Within DD-r2SCANH with spin-orbit coupling, Li3YN2 [P-3m1] is found to have a calculated bandgap energy of 3.00 eV. Within HSE06, CdSbS2Br [C2/m] is found to have a calculated bandgap energy of 2.33 eV. ErSc3O6 [Ibca] was studied in an optimally tuned hybrid (remark: 4f levels left out), where its calculated bandgap energy equals 6.58 eV. cesium silver antimony iodide (Cs2AgSbI6) [R-3] was studied in r2SCAN+rVV10, where its calculated bandgap energy equals 0.66 eV. Within HSE06, WO2Cl2·H2O [Pmn2_1] is found to have a calculated bandgap energy of 3.53 eV. Within HSE06, Cu3Ga4AsSe6 [R3] is found to have a calculated bandgap energy of 1.36 eV. Within HSE06, Cs2Ge3O7 [P-421m] is found to have a calculated bandgap energy of 4.47 eV. thallium indium disulfide-III [P6_3/mmc] (start: r²SCAN) was studied in GW (G0W0 from r2SCAN), where its calculated bandgap energy equals 1.10 eV. When TlInS2 (C2/c) is measured, the band gap is 2.2 eV (indirect).